First-principles data

Task: estimate the derived from the RPA on the volume (on r2SCAN's orbitals) result for MgCN2 (magnesium cyanamide) in R-3m, rhombohedral.
Answer: density (RPA) 2.46 g/cm³